α-AlF3(11-20) surface, reaction Al(acac)2* + F* → Al vacancy + AlF(acac)2(g) at a top Al atom (originally bonded to 5 F), A = 1.39 nm² per surface cell by RPBE//r2SCAN+rVV10 (remark: not checked against measurements; a state may be metastable) -> desorption energy of the etch product 1.47 eV
chlorinated (-111)-oriented slab of monoclinic HfO2 with 9.2 × 10¹⁴ chlorine atoms per cm², reaction Hf(dmae)* + 3 Cl* → Hf vacancy + HfCl3(dmae)(g) (dmae = 2-dimethylaminoethoxide) at a top Hf atom (originally bonded to 4 O and 3 Cl), A = 1.31 nm² per surface cell by ωB97M-V//r2SCAN+rVV10 (remark: not checked against measurements; includes the strain of a crowded layer; may include a rearrangement of the surface) -> desorption energy of the etch product 2.29 eV
CdF2(111) surface, reaction Cd(CH3)* + F* → Cd vacancy + CdF(CH3)(g) at a top Cd atom (originally bonded to 7 F), A = 1.50 nm² per surface cell by r2SCAN+rVV10 (remark: not checked against measurements; a state may be metastable) -> desorption energy of the etch product 3.11 eV
(100)-oriented β-ZrF4 surface, reaction Zr(dmae)* + 3 F* → Zr vacancy + ZrF3(dmae)(g) (dmae = 2-dimethylaminoethoxide) at a top Zr atom (originally bonded to 6 F), A = 1.54 nm² per surface cell by rev-vdW-DF2//r2SCAN+rVV10 (remark: not checked against measurements) -> desorption energy of the etch product 3.31 eV
AgCl(100) surface, reaction Ag(CH3)* → Ag vacancy + Ag(CH3)(g) at a top Ag atom (originally bonded to 4 Cl), A = 1.81 nm² per surface cell by r2SCAN+rVV10 (remark: not checked against measurements; includes a rearrangement of the surface; the whole slab distorted, so it may not be the real surface) -> desorption energy of the etch product 2.54 eV
amorphous Al2O3 with 7.2 F/nm², reaction Al* + 3 F* → Al vacancy + AlF3(g) at a top Al atom (originally bonded to 2 O and 2 F), A = 1.11 nm² per surface cell by ωB97M-V//r2SCAN+rVV10 (remark: not checked against measurements; one patch of a glass that a learned potential made; the surface is metastable, as it has a lower form) -> desorption energy of the etch product 3.16 eV
amorphous HfF4, reaction Hf(py)2* + 4 F* → Hf vacancy + HfF4(py)2(g) (py = pyridine) at a top Hf atom (originally bonded to 6 F), 1.39 nm² cell by ωB97M-V//r2SCAN+rVV10 (remark: not checked against measurements; a state may be metastable; one site of one small amorphous model) -> desorption energy of the etch product 3.66 eV
NiCl2(10-14) plus one NiCl2 unit, reaction Ni* + 2 Cl* → NiCl2(g) at the added Ni atom (originally bonded to 4 Cl), A = 1.44 nm² per surface cell by ωB97M-V//r2SCAN+rVV10 (remark: not checked against measurements) -> desorption energy of the etch product 1.48 eV
clean bixbyite In2O3(111), reaction InCl3(NH3)* + 3 H* (on O) → In vacancy holding 3 H + InCl3(NH3)(g) at a top In atom (originally bonded to 5 O), A = 1.78 nm² per surface cell by r2SCAN+rVV10 (remark: not checked against measurements; a state may be metastable; the last uptake includes an O atom's return to its site) -> desorption energy of the etch product 2.99 eV
six-coordinated surface site of GaF3(01-12), reaction GaCl2* + F* → Ga vacancy + GaFCl2(g) at a top Ga atom (originally bonded to 6 F), A = 2.01 nm² per surface cell by RPBE//r2SCAN+rVV10 (remark: not checked against measurements; a state may be metastable) -> desorption energy of the etch product 0.92 eV
MgF2(110) surface, reaction Mg(TMEDA)* + 2 F* → Mg vacancy + MgF2(TMEDA)(g) (TMEDA = tetramethylethylenediamine) at a top Mg atom (originally bonded to 5 F), A = 1.58 nm² per surface cell by rev-vdW-DF2//r2SCAN+rVV10 (remark: not checked against measurements) -> desorption energy of the etch product 5.24 eV
clean β-Ga2O3(010), reaction Ga(CF3COO)3* + 3 H* (on O) → Ga vacancy holding 3 H + Ga(CF3COO)3(g) at a top Ga atom (originally bonded to 3 O), A = 1.37 nm² per surface cell by RPBE//r2SCAN+rVV10 (remark: not checked against measurements; a state may be metastable; crowded by its periodic images; the surface is metastable, as it has a lower form) -> desorption energy of the etch product 2.07 eV
bare monoclinic HfO2(-111), reaction Hf(OCH3)4* + 4 H* (on O) → Hf vacancy holding 4 H + Hf(OCH3)4(g) at a top Hf atom (originally bonded to 6 O), 1.31 nm² cell by r2SCAN+rVV10 (remark: not checked against measurements; a state may be metastable) -> desorption energy of the etch product 4.94 eV
CaF2(111) surface, reaction Ca(hfac)2* → Ca vacancy + Ca(hfac)2(g) at a top Ca atom (originally bonded to 7 F), A = 1.52 nm² per surface cell by rev-vdW-DF2//r2SCAN+rVV10 (remark: not checked against measurements) -> desorption energy of the etch product 4.13 eV
fluorinated monoclinic ZrO2(-111), with 18.0 F per nm², reaction Zr(THF)* + 4 F* → Zr vacancy + ZrF4(THF)(g) at a top Zr atom (originally bonded to already come out onto the surface, 6.4 Å from its site, and has 6 F), in a rebuilt form of the surface, 1.33 nm² cell by RPBE//r2SCAN+rVV10 (remark: not checked against measurements; includes a rearrangement of the surface; the surface has many rebuilt forms, and lower ones may exist; the surface is metastable, as it has a lower form) -> desorption energy of the etch product 0.46 eV
(100)-oriented β-ZrF4 surface, reaction ZrCl4* → Zr vacancy + ZrCl4(g) at a top Zr atom (originally bonded to 6 F), A = 1.54 nm² per surface cell by r2SCAN+rVV10 (remark: not checked against measurements; a state may be metastable) -> desorption energy of the etch product 2.24 eV
CuI(110) surface, reaction Cu(TMEDA)* + I* → Cu vacancy + CuI(TMEDA)(g) (TMEDA = tetramethylethylenediamine) at a top Cu atom (originally bonded to 3 I), A = 1.52 nm² per surface cell by rev-vdW-DF2//r2SCAN+rVV10 (remark: not checked against measurements; includes a rearrangement of the surface; the vacancy's form may be peculiar to r2SCAN+rVV10) -> desorption energy of the etch product 2.32 eV
CuCl2(001) surface, reaction Cu(C2H5)* + Cl* → Cu vacancy + CuCl(C2H5)(g) at a top Cu atom (originally bonded to 4 Cl), A = 1.67 nm² per surface cell by r2SCAN+rVV10 (remark: not checked against measurements; a lower magnetic state may exist; a state may be metastable; an electron also moves, which the equation doesn't show; its electronic state is in doubt) -> desorption energy of the etch product 3.48 eV
LaF3(0001) surface, reaction La(hfac)2* + F* → La vacancy + LaF(hfac)2(g) at a top La atom (originally bonded to 9 F), A = 1.33 nm² per surface cell by rev-vdW-DF2//r2SCAN+rVV10 (remark: not checked against measurements; a state may be metastable) -> desorption energy of the etch product 4.71 eV
ZnF2(110) plus one ZnF2 unit, reaction Zn* + 2 F* → ZnF2(g) at the added Zn atom (originally bonded to 5 F), A = 1.65 nm² per surface cell by r2SCAN+rVV10 (remark: not checked against measurements) -> desorption energy of the etch product 2.56 eV
clean (100) surface of MgO, reaction Mg(CF3COO)2* + 2 H* (on O) → Mg vacancy holding 2 H + Mg(CF3COO)2(g) at a top Mg atom (originally bonded to 5 O), A = 1.41 nm² per surface cell by r2SCAN+rVV10 (remark: not checked against measurements; a state may be metastable) -> desorption energy of the etch product 3.74 eV
LiF(100) surface, reaction Li(acac)* → Li vacancy + Li(acac)(g) at a top Li atom (originally bonded to 5 F), A = 1.18 nm² per surface cell by ωB97M-V//r2SCAN+rVV10 (remark: not checked against measurements) -> desorption energy of the etch product 2.38 eV
amorphous AlOF (a-AlOF), reaction Al(NMe2)* + 2 F* → Al vacancy + AlF2(NMe2)(g) at a top Al atom (originally bonded to 4 F and 2 O), for a reconstructed variant of the surface, lateral cell area 1.39 nm² by r2SCAN+rVV10 (remark: not checked against measurements; one site of one small amorphous model) -> desorption energy of the etch product 5.69 eV
InF3(01-12) surface, reaction In(acac)3* → In vacancy + In(acac)3(g) at a top In atom (originally bonded to 6 F), A = 1.17 nm² per surface cell by r2SCAN+rVV10 (remark: not checked against measurements; a state may be metastable; crowded by its periodic images) -> desorption energy of the etch product 2.86 eV
Rh(111) + adatom, reaction Rh(acac)* → Rh(acac)(g) at the added Rh atom (originally bonded to 3 Rh), A = 1.55 nm² per surface cell by r2SCAN+rVV10 (remark: not checked against measurements; another spin state is close in energy; r2SCAN+rVV10's magnetism here may be an artefact) -> desorption energy of the etch product 4.37 eV
unmodified (10-10) surface of B4-type (wurtzite) ZnO, reaction ZnCl2(CH3CN)2* + 2 H* (on O) → Zn vacancy holding 2 H + ZnCl2(CH3CN)2(g) at a top Zn atom (originally bonded to 3 O), A = 1.34 nm² per surface cell by r2SCAN+rVV10 (remark: not checked against measurements; a state may be metastable) -> desorption energy of the etch product 3.23 eV
fluorinated rutile SnO2(110) (9.3 F/nm²), reaction Sn(CH3)4* → Sn vacancy + Sn(CH3)4(g) at a top Sn atom (originally bonded to 5 O and 1 F), A = 1.29 nm² per surface cell by HSE06-D3(BJ)//r2SCAN+rVV10 (remark: not checked against measurements; a state may be metastable; sensitive to the slab's thickness; the last uptake includes an O atom's return to its site) -> desorption energy of the etch product 0.94 eV
MgCl2(10-14) surface, reaction Mg(PMe3)* + 2 Cl* → Mg vacancy + MgCl2(PMe3)(g) at a top Mg atom (originally bonded to 5 Cl), A = 1.56 nm² per surface cell by r2SCAN+rVV10 (remark: not checked against measurements) -> desorption energy of the etch product 3.30 eV